Calculated properties

Formula	Space group	Case	Theory	Remark	Emission peak energy for radiative hole capture in charge state 0 [eV]
ordered Ga0.875Al0.125As	F-43m	Bi incorporated on the Al sublattice, an ordered alloy	r2SCAN with HSE06 band edges	such peaks were too low in GaN	0.69